First-principles data

r2SCAN predicts that a complex of N in an interstitial position and H in an interstitial position in 4H-SiC (4H polytype, charge 0, Cs symmetry, local vibrational mode: the 4th highest of 8, a bend or wag of H across its bond to C) has a fractional contribution of the defect's hydrogen atom to the kinetic energy of the mode of 0.77, a fractional contribution to the mode kinetic energy from a C neighbour 1.09 Å away from the H of the defect of 0.19 and a vibration angle of the defect's H atom with respect to the c-axis of 90 degrees. r2SCAN gives H in an interstitial position in ferroelectric orthorhombic HfO2 (charge +1, C1 symmetry, local vibrational mode: the highest of 3, mainly a stretch of O-H) a fractional contribution of the defect's hydrogen atom to the kinetic energy of the mode of 0.94 and a mode kinetic energy fraction on O at 0.97 Å from the defect's H of 0.06.